crystal  space group  case  method  remark  result
Ge7C  Pmm2  +3% biaxial strain in the (010) plane  PBEsol  -  density of states within about 0.2 eV of the Fermi level 0.100 states/eV per atom; energy relative to the unstrained cell 18.34 meV/atom; mean in-plane stress, positive in tension 4.760 GPa
MgMoN2  #166  same cell size and shape as MgTiN2  mTASK  -  density of states within about 0.2 eV of the Fermi level 0.275 states/eV per atom; mean Fermi velocity 4.363 10⁵ m/s
CoNi2PtSi4  #6  +1% axial strain in the [100] direction  PBEsol  -  density of states within about 0.2 eV of the Fermi level 0.274 states/eV per atom; uniaxial stress, positive in tension 1.468 GPa
Mn2Ni2PdPt  #123  under an applied pressure of 2 GPa  HSE06  -  density of states within about 0.2 eV of the Fermi level 0.334 states/eV per atom; spin polarisation near the Fermi level -34.96 %; largest spin moment on one atom 4.085 μB
Au5CaSi2  #71  ε = +1% along [010], all other strain components zero  rMS-RPBEl  -  density of states within about 0.2 eV of the Fermi level 0.311 states/eV per atom
Se3Ti  #63  under biaxial strain of -1.2% in the (010) plane  rev-vdW-DF2  -  density of states within about 0.2 eV of the Fermi level 0.262 states/eV per atom; energy relative to the unstrained cell 2.662 meV/atom; mean in-plane stress, positive in tension -1.540 GPa
CMo3N2Ti3  #157  same cell size and shape as Zr3Ti3CN2  BEEF-vdW  -  density of states within about 0.2 eV of the Fermi level 0.454 states/eV per atom
B2Pd3Yb  #191  -  r²SCAN  doubtful: two programs disagree under PBEsol  density of states within about 0.2 eV of the Fermi level 0.359 states/eV per atom
Al4Co2CuNi  #166  -  OFR2  -  density of states within about 0.2 eV of the Fermi level 0.483 states/eV per atom
F3Pu  #176  -  r²SCAN  doubtful  density of states within about 0.2 eV of the Fermi level 1.315 states/eV per atom; spin polarisation near the Fermi level 100 %
Ba5Sn  P4/mmm  -  PBEsol  -  density of states within about 0.2 eV of the Fermi level 1.464 states/eV per atom; shear modulus (Hill average) 5.70 GPa; Young's modulus (Hill average) 14.52 GPa; elastic constant C11 18.26 GPa; elastic constant C12 9.11 GPa; elastic constant C13 8.44 GPa
CoPt2Si3Ti3  #156  -  vdW-DF  -  density of states within about 0.2 eV of the Fermi level 0.534 states/eV per atom
Co3Ni  #187  -  WC  -  density of states within about 0.2 eV of the Fermi level 0.974 states/eV per atom; mean Fermi velocity 3.008 10⁵ m/s; spin polarisation near the Fermi level -68.34 %; largest spin moment on one atom 1.681 μB
Ge3PtSr  #107  under biaxial strain of -1.5% in the (001) plane  vdW-DF-cx  -  density of states within about 0.2 eV of the Fermi level 0.322 states/eV per atom
MgScTa  #107  same cell size and shape as MgScZr  LDA  -  density of states within about 0.2 eV of the Fermi level 0.950 states/eV per atom; mean Fermi velocity 2.840 10⁵ m/s
AmOCl  P4/nmm  +0.75% uniaxial strain along [110]  PBEsol  doubtful  density of states within about 0.2 eV of the Fermi level 1.583 states/eV per atom; spin polarisation near the Fermi level 100 %
MnNi5RhTa  #47  -1.6% axial strain in the [010] direction  vdW-DF-C09  -  density of states within about 0.2 eV of the Fermi level 0.815 states/eV per atom; spin polarisation near the Fermi level 2.99 %; largest spin moment on one atom 3.265 μB
CoHf2Sn2Zr4  #38  -  PBEsol  -  density of states within about 0.2 eV of the Fermi level 1.004 states/eV per atom; shear modulus (Hill average) 57.07 GPa; Young's modulus (Hill average) 148.1 GPa; Poisson's ratio (Hill average) 0.298; longitudinal speed of sound in a polycrystal 4.651 km/s; transverse speed of sound in a polycrystal 2.496 km/s
B2Co2LaO3Y2  #139  -  OFR2  -  density of states within about 0.2 eV of the Fermi level 0.343 states/eV per atom
B4Mo3Pt  #47  +1% axial strain in the [100] direction  r²SCAN  -  density of states within about 0.2 eV of the Fermi level 0.455 states/eV per atom; energy relative to the unstrained cell 0.875 meV/atom; uniaxial stress, positive in tension 2.892 GPa
Al2Cu2IrRu  #42  -  r2SCAN+rVV10  -  density of states within about 0.2 eV of the Fermi level 0.462 states/eV per atom
CuIr7  #225  under biaxial strain of -2% in the (001) plane  OFR2  doubtful: the average over energy may be far from the value at the Fermi level itself, and can even change the other way  density of states within about 0.2 eV of the Fermi level 1.290 states/eV per atom
AlF3Nb  #221  same cell size and shape as NbInF3  PBEsol  -  density of states within about 0.2 eV of the Fermi level 1.250 states/eV per atom
Ba2CoSeO6  Fm-3m  -  PBEsol  -  density of states within about 0.2 eV of the Fermi level 0.572 states/eV per atom; spin polarisation near the Fermi level -88.49 %; largest spin moment on one atom 2.525 μB